First-principles data

Within DFT (LDA), intermetallic Ti2Ag [I4/mmm] (uniaxial [001] strain of -1.5%) is found to have a calculated bandgap of 0.00 eV.

LiBaSbICl5 [P1] was studied in DD-r²SCANH, where its calculated bandgap equals 4.66 eV.

intermetallic SrZnIn3 [I4mm] was studied in HSEsol, where its calculated bandgap equals 0.00 eV.

intermetallic Pt4Cu3 [R3] was studied in WC, where its calculated bandgap equals 0.00 eV.

Within HSE03, MgZn2HgSe4 (magnesium zinc mercury selenide) [Fmm2] is found to have a calculated bandgap of 1.75 eV.

BaSr2CdSb2O [I4mm] was studied in DFT-r2SCAN, where its calculated bandgap equals 0.00 eV.

Within DFT-r2SCAN, YCu2O4 (yttrium copper oxide) [I41/a] (under biaxial strain of +1.5% in the (001) plane) is found to have a calculated bandgap of 0.00 eV.

Within HSE06+D3, C2MgN2Se2 [P21/c] (at 1.5 GPa) is found to have a calculated bandgap of 3.92 eV.

YOs3B2 [P6/mmm] was studied in AM05, where its calculated bandgap equals 0.00 eV. Experimentally, YOs3B2 (orthorhombic) has a band gap of 0 eV (a metal, no gap).

Within revTPSS, Sr6TaO8 (strontium tantalum oxide) [Fm-3m] ((001) in-plane biaxial strain of -3%, no out-of-plane cell relaxation) is found to have a calculated bandgap of 0.00 eV.

Within PBEsol+DMFT, VSnS2Se2 [P-3m1] (lattice fixed to that of NbSnS2Se2) is found to have a calculated bandgap of 0.00 eV.

Within DFT (LDA), Sr3GeO [Pnma] (pressure: 6 GPa) is found to have a calculated bandgap of 0.00 eV.